Computed values

* SiH2CH3* → CH3* + SiH2* on the Si-terminated TiSi(210) surface (b < c < a): r²SCAN+rVV10//rev-vdW-DF2 (remark: the same calculation in rev-vdW-DF2 missed its lab check) forward barrier E_a,fwd, referenced to the adsorbed reactant 1.44 eV
* aqueous cleavage of the Si-O bond of Si(OSi(OH)3)2F-OSi(OH)3 (a cluster model of SiO2) by water, associative pathway in pure water, 3 extra explicit H2O: r²SCAN-D4/SMD//B3LYP-D4 (remark: this method missed its lab check; the change with temperature is unreliable) log₁₀(k_TST/s⁻¹) per bond (pure H₂O, 80 °C) 3.5, log₁₀(k_TST/s⁻¹) per bond (pure H₂O, 160 °C) 4.2
* aqueous-phase Ge–H bond breaking by F⁻ attack on a GeH2(GeH3)–H cluster representing germanium, direct mechanism with no adduct intermediate, 3 additional explicit waters, etchant concentration 1 mol/L: LC-ωPBE-D3(BJ)/SMD//B3LYP-D4 (remark: this method missed its lab check; the change with temperature is unreliable; ωB97M-V's barriers for Ge and SiGe are far above those from measured etch rates) log10 of the Eyring rate constant per bond (s⁻¹) at 80 °C and 1 M etchant -15.3
* gas-phase reaction ZnMe(CF3) → ZnMe + CF3: ωB97M-V//PBE0-D3(BJ) (remark: this method missed its lab check) bond-breaking enthalpy at 298 K 317.5 kJ mol⁻¹, reaction Gibbs free energy at 298 K and 1 bar 271 kJ mol⁻¹, reaction Gibbs free energy at 500 K and 1 bar 238 kJ mol⁻¹, reaction Gibbs free energy at 700 K and 1 bar 205 kJ mol⁻¹
* amorphous InGaZnO4 with 6.9×10¹⁴ OH/cm², reaction O-H* + O-Ta(NMe2)4* → (O)2Ta(NMe2)3* + HNMe2 (later ligand exchange; following O-H* + Ta(NMe2)5 → O-Ta(NMe2)4* + HNMe2; the grafted Ta is bonded to two O of the surface), in-plane supercell area 1.16 nm²: r²SCAN+rVV10 (remark: one patch of a glass that a learned potential made) transition-state interatomic distance of the H–N bond made in the reaction 1.50 Å, TS bond length of the O–H bond that is cleaved 1.09 Å, TS bond length of the Ga–N bond that is cleaved 3.51 Å, TS bond length of the Ta–N bond that is cleaved 2.24 Å, lower bound on the imaginary frequency of the transition state 102 cm^-1
* *AlHI → *AlI + *H on the Al/Rh-terminated RhAl(110) facet: harmonic transition-state theory on RPBE//rev-vdW-DF2 (remark: a bond is so stretched that an adsorbate may be little more than its pieces) 200 °C forward rate constant, log10(k/s⁻¹) 13.0, 300 °C forward rate constant, log10(k/s⁻¹) 13.0, 400 °C forward rate constant, log10(k/s⁻¹) 13.0
* the aqueous cleavage of the Si-O bond of Si(OH)3-OH by HF2⁻, 3 further explicit waters, etchant at 1 mol/L, associative path: DLPNO-CCSD(T)/CBS//B3LYP-D4 plus ωB97M-V/SMD solvation (remark: this method missed its lab check) ΔG(separated reactants → product complex) at 25 °C -2.3 kJ mol⁻¹
* CaNiGe (P4/nmm), crystal structure from r2SCAN: HSE06 areal ballistic conductance for transport normal to the (001) plane 0.354 ×10¹⁵ S/m², areal ballistic conductance for transport normal to the (100) plane 0.733 ×10¹⁵ S/m², areal ballistic conductance for transport normal to the (110) plane 0.739 ×10¹⁵ S/m², areal ballistic conductance for transport normal to the (101) plane 0.660 ×10¹⁵ S/m², areal ballistic conductance for transport normal to the (111) plane 0.692 ×10¹⁵ S/m²
* bixbyite indium oxide, Cr on the In site (Cr_In), most stable geometry for each charge state: r2SCAN (remark: not checked against measurements) (+1/+2) thermodynamic transition level above the valence band edge 0.36 eV, ∂(ε(+2/+1) − E_VBM)/∂P -19 meV/GPa, pressure dependence of the (+2/+1) level depth below E_C, d(E_C − E_T)/dP 53 meV/GPa
* OH-terminated α-cristobalite SiO2(101) with 4.9 single Si-OH groups per nm², band of the bend of OH bonded to Si (mixed with the motion of the slab's own bonds; Si-O stretch of OH bonded to Si; 8 modes per cell), 1.6 nm² per periodic cell: r²SCAN+rVV10 (remark: such values missed their lab check in r2SCAN+rVV10) intensity-weighted mean harmonic frequency 952 cm^-1
* CH2NHC/Ir(111): rev-vdW-DF2 shortest C–Ir bond length between adsorbate and surface 1.96 Å, shortest N–Ir bond length between adsorbate and surface 2.20 Å, longest intra-adsorbate C-N bond length 1.50 Å, intramolecular N–H bond length of the adsorbed species 1.03 Å, intramolecular C–H bond length of the adsorbed species 1.10 Å
* interstitial H near the interface of SiO2 on Si(001) (model 2), 7.3 Å into the Si from interface 1, bonded to 2 Si at charge +1, bonded to 1 Si at charge -1: HSE06 (remark: one site in one model; its depth differs with its charge) total spin magnetization in charge state -1 0.00 Bohr magnetons, d(H–Si), shortest bond of the H atom, q = -1 1.713 Å, IAO partial charge on H (charge state -1) -0.25 e
* Si (Fd-3m) with Ge on 0.781% of the Si sites (3.9×10²⁰ cm⁻³), periodic array of neutral dopants, at the undoped r2SCAN lattice: r2SCAN ⟨Δa/a⟩ expected on full cell relaxation 0.030 %, linear lattice strain per unit dopant concentration 0.77 Å³
* the gas-phase protolysis WF6 + N2H4 → W(NH2NH)F5 + HF: transition-state theory with Eckart tunneling on PBE0-D3(BJ)//ωB97X-D3(BJ) (remark: the same calculation in ωB97M-V missed its lab check on rates) log₁₀[k_∞(100 °C)/(cm³ molec⁻¹ s⁻¹)] -23.8, log₁₀[k_∞(200 °C)/(cm³ molec⁻¹ s⁻¹)] -21.7, log₁₀[k_∞(300 °C)/(cm³ molec⁻¹ s⁻¹)] -20.3, log₁₀[k_∞(400 °C)/(cm³ molec⁻¹ s⁻¹)] -19.3
* nitrogen-on-oxygen substitutional defect in amorphous indium-gallium-zinc oxide (In:Ga:Zn molar ratio of 1:1:4), on a fourfold O site with Ga (1.84, 1.88 Å) and Zn (2.02, 2.25 Å) neighbors in the pristine host, Fermi energy at the conduction band edge, with respect to ½N2 and ½O2: HSE06 (remark: a learned potential made the glass; not checked against measurements, and a related check on crystals missed; one site in one model; includes a lasting rearrangement of the glass) defect formation energy E^f[X^q] for q = -1 3.65 eV
* gaseous SiMeCl2, name: dichloro(methyl)silicon: ωB97M-V//ωB97X-D3(BJ) electron affinity E(optimized neutral) − E(optimized anion) 2.29 eV